According to HSE, a Si interstitial in α-Al₂O₃ in R-3c, rhombohedral (q = +4) has a Si–O distance to the 6 nearest O neighbors of 1.77 Å, a k_stretch(Si–O) for the 6 nearest O atoms of 7.5 eV/Å², a Si–Al distance to the 2 nearest Al neighbors of 2.32 Å and a k_stretch(Si–Al) for the 2 nearest Al atoms of 13.4 eV/Å².
According to r²SCAN, In-site Si in rhombohedral ZnInGaO₄ in R3m, rhombohedral (ordered model, q = +1) has a Si–O distance to the 3 nearest O neighbors of 1.85 Å, a k_stretch(Si–O) for the 3 nearest O atoms of 1.8 eV/Å², a d(Si–O) for the 4th–6th nearest O atoms of 1.88 Å and a bond-stretching force constant k between Si and its 4th through 6th closest O atoms of 0.6 eV/Å².